With DFT-HSE06, we obtain for CsPbAs (R3m) a volume of 38.2 Å³ per atom.
Calculations on Ti5Se4 (I4/m) with PET-OMAD-S (machine-learned potential) yield a volume of 17.6 Å³ per atom.
With PET-OMAD-S (machine-learned potential), we obtain for Cu8SiGe (P4/m) a volume of 11.7 Å³ per atom.
With DFT-PBEsol, we obtain for HfTaZr (P3m1) a volume of 20.2 Å³ per atom.